{"compound": "CdZnAs2O7", "space_group": "Cc", "method": "HSE06", "highest zone-center phonon frequency of the computed cell [cm⁻¹]": 974.1}
{"compound": "V4NiZn", "space_group": "P4/mmm", "method": "SevenNet-l3i5 (machine-learned potential)", "highest zone-center phonon frequency of the computed cell [cm⁻¹]": 281.7}
{"compound": "Cd2MgTe3", "space_group": "Pm", "method": "PBEsol", "highest zone-center phonon frequency of the computed cell [cm⁻¹]": 256.5, "energy of mixing ΔE_mix (reference states: MgTe and CdTe, both in space group R3m) [meV/atom]": 2.052}
{"compound": "Fe2AsPTe2", "space_group": "P-1", "method": "N12", "highest zone-center phonon frequency of the computed cell [cm⁻¹]": 438.0, "energy of mixing ΔE_mix (reference states: FePTe and FeAsTe, both in space group P21/c) [meV/atom]": 7.845}